Calculated properties

TASK on r²SCAN+rVV10 geometries predicts that (001)-oriented polar orthorhombic Hf₀.₅Zr₀.₅O₂ (space group Pca2_1) between short-circuited titanium-terminated TiN(111) electrodes (ordered-alloy film of 8 cation layers, rocksalt TiN strained to the film lattice, monodomain with sharp interfaces, P relative to cubic fluorite, 1/2 F added per outermost cation at the top interface, P directed toward the top electrode) (remark: not checked against measurements; sensitive to spin; the reference film became distorted at an interface) has a shift of the top interface's electron barrier from the stoichiometric interface's of 0.32 eV.